Computed values

r2SCAN meta-GGA predicts that AgCu$_2$Pd$_6$ (#69) has a minimum palladium–copper bond distance d$_{min}$ of 2.65 Å and a minimum palladium–silver bond distance d$_{min}$ of 2.72 Å.
r2SCAN meta-GGA gives FeAl (Cm) a mean Bader atomic volume of iron of 16.3 Å^3 and a mean Bader atomic volume of aluminum of 9.6 Å^3.